Calculated properties

## rhombohedral BiFeO3 (R3c, #161), sheared by +5.4% between the [0001] and [11-20] axes
PBEsol+DMFT results
largest screened d-shell local moment in the paramagnetic phase: 4.684 μB
max. instantaneous d moment: 4.713 μB